hybrid DFT (HSE06) predicts that triclinic tungstic oxide (space group P-1, no. 2) has a calculated smallest valence-to-conduction band separation at the same k-point of 2.99 eV. As measured, it has a band gap of 2.6 eV (δ (triclinic), before transition to ε phase near -40 C).